Crystal & Symmetry & System & Theory & Remark & Hole effective mass m$_h$* harmonically averaged over directions [mₑ] \\
\hline
paraelectric antimony sulfoiodide & - & +2.4% uniaxial strain along [010] & rev-vdW-DF2 & doubtful & 0.527 \\
Hf$_{2}$SrBaO$_{6}$ & P4/mmm, #123 & ε_[001] = -0.5%, uniaxial & r²SCAN & doubtful & 1.250 \\
Ge$_3$Se$_2$O$_4$ & C2 & - & LDA & - & 1.518 \\
Sr$_3$Si$_2$P$_4$ & C2/c & on the lattice of Sr3Si2As4 & PBEsol+D3 & - & 1.367 \\
β-quartz GeO2 & P6222 & - & PBEsol & doubtful & 3.420 \\
α-quartz SiO2 & P3121 & +1.2% biaxial strain in the (0001) plane & r²SCAN & doubtful & 3.346 \\
In$_2$GaAlO$_6$ & P$\bar{6}$m2 & +2.4% uniaxial strain along [0001], other dimensions held & PBEsol & doubtful & 1.964 \\
Ga2SeS & R3m & - & LDA (VWN) & - & 0.265 \\
Pb$_2$ZrSnO$_6$ & Pm & on the lattice of Pb2ZrTiO6 & PBE & - & 0.607 \\
Pb$_2$ZrTiO$_6$ (PZT 50/50) & I4mm & +1% biaxial strain in the (001) plane & SCAN & - & 0.537 \\
RbMgLaMoO$_6$ & F$\bar{4}$3m & - & LDA & doubtful & 1.599 \\
InGaAl2Sb4 & Pmm2, orthorhombic & at 2 GPa & PBE & - & 0.091 \\
β-yttrium disilicate & - & - & LDA & - & 2.507 \\
ordered Sn$_{0.5}$Si$_{0.5}$O$_2$ & P2 & - & revPBE+D3(BJ) & doubtful & 4.852 \\
KScZr$_2$O$_6$ & Amm2 & - & PBEsol & - & 1.794 \\
Cd$_3$HgZn$_2$S$_6$ & Cm & - & r²SCAN & - & 0.400 \\